| Compound | Space group | Case | Theory | Remark | Result |
|---|---|---|---|---|---|
| Nb4N3 | I4/mmm | Cr_Nb center, most favorable crystallographically distinct site, rich conditions limited only by the pure elements or spontaneous vacancies, no other intermetallics or compounds included | r2SCAN meta-GGA | not checked against measurements | solution energy of Cr under Nb-rich conditions, relative to bulk Cr 1.10 eV; solution energy of Cr under N-rich conditions, relative to bulk Cr -0.53 eV |
| an extra Co atom in borophosphosilicate glass with three B and two P to 14 Si | - | charge +1, Fermi level at mid-gap, mean over cells' lowest sites | r2SCAN+rVV10 on r2SCAN geometries | not checked against measurements; the glass is a bond-switching model | solution energy relative to bulk Co 1.65 eV; solution energy relative to an isolated Co atom -3.25 eV |